Calculated properties

Task: estimate the optB88-vdW result for a Pt-on-Ir substitution in Cs₃IrO₄ (I4/mmm) (1 in 4) (remark: doubtful).
Answer: calculated widest gap near the Fermi level 0.247 eV

Q: What does PBEsol+D3 give for CsAlTe₂ (C2)?
A: The calculated widest gap near the Fermi level is 2.166 eV and the calculated gap between filled and empty levels is 2.166 eV.